Computed values

[rVV10] Ca2In2S5 (P-3m1): cell volume per atom = 26 Å^3/atom
[r²SCAN] Cu2ZrSiGe (No. 63): enthalpy of formation = -0.4 eV per atom
[GFN1-xTB (tight binding)] InGa3P2As2 (P3m1), at 4 GPa: min. optical phonon freq. at Γ (imag. as negative) = 25.79 cm⁻¹
[TM] Al2C (No. 194): cell volume per atom = 13 Å^3/atom
[HSE06] ordered In0.5Ga0.5As0.5Sb0.5 (No. 25), uniaxial [100] strain of -3%: computed electronic band gap = 0.0 eV
[r²SCAN] Pb4MgSe5 (No. 12): enthalpy of formation = -0.8 eV per atom
[PET-OMAD-S (machine-learned potential)] Ni2Ti (No. 227): cell volume per atom = 12 Å^3/atom
[PBEsol] α-VBiPbO5, 5 GPa: min. optical phonon freq. at Γ (imag. as negative) = 47.60 cm⁻¹, ⟨ε_∞⟩ = 5.969, directionally averaged long-wavelength refractive index = 2.443
[r²SCAN] ordered SrGaAlTe2.5S1.5 (No. 1): effective mass of electrons = 0.36 m_e
[HSE06] Al2Cu2ZrY (No. 187) (remark: without LO-TO splitting): highest Γ-point phonon frequency = 319 cm⁻¹
[WC] GaNi2Hf (No. 225), lattice fixed to that of TiNi2Ga: computed electronic band gap = 0.0 eV
[vdW-DF-C09] rhodium monoboride (RhB) (No. 71): density of states within about 0.2 eV of the Fermi energy = 0.465 states/eV per atom, mean Fermi speed = 3.428 10⁵ m/s
[HSE06] SiSn (P-6m2): computed smallest direct gap = 0.689 eV
[PET-OMAD-S (machine-learned potential)] ordered GaP0.2As0.8 (No. 119): shear modulus (VRH average) = 38.21 GPa, VRH-averaged elastic modulus E = 96.17 GPa, C11 = 125.5 GPa, C12 = 24.48 GPa, C13 = 49.04 GPa, C33 = 100.8 GPa
[r²SCAN] Pd3Pt2 (No. 139): density of states within about 0.2 eV of the Fermi energy = 1.827 states/eV per atom
[r²SCAN] ordered HgSn0.5Si0.5As2 (No. 121) (remark: without LO-TO splitting): highest Γ-point phonon frequency = 378 cm⁻¹